Calculated properties

When an In atom (bonded to 5 O at 2.06 to 2.30 Å) in amorphous In-Ga-Zn oxide (In:Ga:Zn = 4:1:1) (defect-free, quenched sample 6) is calculated with r2SCAN with semicore states (remark: such values missed their lab check, which had only other elements; a learned potential made the glass), the nuclear quadrupole interaction constant C_Q(¹¹⁵In) is -309 MHz.
We ran transition-state theory on HSE06-D3(BJ)//r2SCAN+rVV10 on the reaction AsH2* → AsH* + H* (decomposition of an adsorbed fragment; the group's H moves to a surface Ge atom that is bonded to its site, and its As atom bonds to a surface Ge atom that is bonded to its site) at neighbouring atoms of two dimers in one row (Ge-AsH2 and Ge-H) on otherwise uncovered germanium (001) surface with 2×1 periodicity (slab model with a 2.56 nm² lateral cell) (remark: r2SCAN+rVV10 missed its lab check on barriers) and found that its log10 k (k in s⁻¹) at 300 °C is 7.3, its log10 k (k in s⁻¹) at 400 °C is 8.0 and its log10 k (k in s⁻¹) at 500 °C is 8.6.
We ran HSE06 ΔSCF on r2SCAN+rVV10 geometries on a surface O atom (bonded to 3 Al, and to Ti of the adsorbate; 0.5 Å below the adsorbate-free surface's top heavy atom) beside intact adsorbed TiCl4 on bare amorphous Al2O3 substrate (θ = 0.90 nm⁻²) (remark: its lab check passed, but had no case like this; one small patch, and a learned potential made the glass; at best metastable, as a reacted form is lower) and found that its O 1s binding energy (referenced to the vacuum level of the adsorbate-free surface, calibrated to one measured line) is 536.99 eV and its ΔE_B(O 1s) relative to the substrate line is 0.16 eV.
When the etch step CCl4(g) → CCl3 (on 1 Sr) + Cl (on 2 Sr), where the CCl3 is held only through its Cl, with no bond from its C to the surface (CCl4 breaking its C-Cl bond) on tetragonal SrTiO3(001) (clean, SrO-terminated) (periodic surface cell, 1.21 nm² in area) is calculated with r2SCAN+rVV10 (remark: not checked against measurements; the path was followed in a higher electronic state), the reaction energy relative to the separated reactants is 0.28 eV.
When O + Ga(CH3)3 → OH + Ga(CH2)(CH3)2 (abstraction, gas phase) is calculated with transition-state theory with Eckart tunneling on ωB97M-V//ωB97X-D3(BJ) (remark: in ωB97M-V at 300 °C it's limited by collisions, so only an upper bound; overstated, as the saddle lies below the reactants; the pair may be trapped as a complex), the log₁₀ of the rate coefficient in cm³ molecule⁻¹ s⁻¹ at 100 °C in the high-pressure limit is -9.2, the log₁₀ of the rate coefficient in cm³ molecule⁻¹ s⁻¹ at 200 °C in the high-pressure limit is -9.2, the log₁₀ of the rate coefficient in cm³ molecule⁻¹ s⁻¹ at 300 °C in the high-pressure limit is -9.1 and the log₁₀ of the rate coefficient in cm³ molecule⁻¹ s⁻¹ at 400 °C in the high-pressure limit is -9.1.
We ran binary-encounter-Bethe (BEB) theory on G0W0 levels//ωB97X-D3(BJ) on gaseous BeMe (name: methylberyllium) (remark: not checked against measurements) and found that its Maxwellian-averaged ionization rate coefficient at an electron temperature of 2 eV is 4e-16 m³/s, its Maxwellian-averaged ionization rate coefficient at an electron temperature of 3 eV is 2.3e-15 m³/s, its Maxwellian-averaged ionization rate coefficient at an electron temperature of 5 eV is 1.2e-14 m³/s and its Maxwellian-averaged ionization rate coefficient at an electron temperature of 10 eV is 4.9e-14 m³/s.
When ZrO2:(Ca,W) in the polar Pca2₁ phase, on 3.12% and 3.12% of cation sites respectively (unstressed, disorder represented by a single Zr30CaWO64 quasirandom cell) is calculated with HSE06 on r2SCAN+rVV10 geometries (remark: not checked against measurements), the theoretical energy gap (counting any defect levels) is 3.93 eV.
When the etch step (*O)2SiF2 + HF(g) + NH3(g) → (*O)SiF3 + *OH + NH3(g) (HF breaking the Si-O back bond, with NH3 as the proton's relay) on α-quartz SiO2(0001) at a coverage of 9.7 F nm⁻² (simulation box with 1.44 nm² in-plane area) is calculated with rev-vdW-DF2//r2SCAN+rVV10 (remark: r2SCAN+rVV10 missed its lab check on barriers; a barrierless path may exist; a higher saddle may lie on the way; the saddle covers only a later part of the step; the saddle covers only part of the step), the reverse barrier from the adsorbed products is 0.06 eV.
When the (P(Si)–Y(Zr)) defect complex in ZrSiO4 (I41/amd) (charge +1, spin 1/2, about Cs symmetry, nucleus: O with 1 Si at 1.59 Å, 1 Zr at 2.14 Å and 1 Y at 2.35 Å, 2.52 Å from the atom with the most spin) is calculated with r2SCAN on HSE06 geometries, the oxygen-17 quadrupole coupling constant (QCC) is -2.58 MHz and the spin-up minus spin-down electron count in the atom's Voronoi cell is 0.040 electrons.
We ran a mean-field microkinetic model on r2SCAN+rVV10//rev-vdW-DF2 (worse than guessing on published processes) on the thermal Ir ALD process (precursor: 1-ethylcyclopentadienyl-1,3-cyclohexadieneiridium(I), reactant: NH3, substrate: Ir(100)) (doses: 10 Pa for 2 s then 100 Pa for 10 s, with 5 s purges, chd: 1,3-cyclohexadiene) (remark: this model missed its lab check; the model has no sink for the precursor's carbon, so any that stays limits growth; no sign that the precursor is stable) and found that its upper bound of the ALD temperature window, 50–400 °C scan is 400 °C.
When a Zn atom (neighbours O at 1.86, 1.89 and 1.96 Å; nearest metal Ga at 2.94 Å; 2.38 Å from the defect) at an O vacancy (charge +2; the missing O was bonded to 1 In and 2 Zn; nearest metals Zn at 2.0 Å, Zn at 2.4 Å, In at 2.7 Å, Ga at 3.1 Å and Ga at 3.5 Å) in amorphous multicomponent oxide with In, Ga and Zn cations in a mole ratio of 1:1:2 is calculated with r2SCAN ΔSCF (remark: not checked against measurements; a learned potential made the glass; without the cell's charged background, about 0.2 eV higher per unit of positive charge), the Zn 2p core-level shift (CLS) from the mean Zn binding energy in the pristine film is 0.97 eV.
We ran LDA on a monolayer of SnS-type Si2SSe whose upper sublayer holds Si and S and whose lower sublayer holds Si and Se (optimized from a polar starting geometry) (remark: not checked against measurements; another form is lower than the polar one) and found that its length of the armchair lattice vector is 4.055 angstrom, its zigzag lattice constant is 3.619 angstrom, its vertical centre-to-centre distance between the highest and lowest atoms is 2.39 angstrom, its polar displacement of the metal atoms along the armchair direction is 0.393 angstrom and its ΔV (vacuum above minus vacuum below) is -0.068 V.